## CuPt-ordered AsIn2P in R3m, Ru_{In} (next to 3 As and 1 P), 1/14 substitution
PBEsol results
substitution energy: 1.7 eV

## cubic perovskite BZO, neutral Ba_{i}, 40-site supercell
PBEsol results
remark: doubtful
total magnetization of the cell: 0.222 μ_B
highest spin moment of any atom: 0.017 μ_B

## GaSiGe2 in P1, neutral Ga vacancy (next to 3 Ga, 4 Ge and 3 Si), 32-atom cell, from the pure elements
LDA results
remark: doubtful
E_form: 0.8 eV

## Na3Cr3GeO8 in P2/m, neutral Cr vacancy (site 2 of 2), 30-atom cell
PBEsol results
total magnetization of the cell: 4 μ_B
highest spin moment of any atom: 2.156 μ_B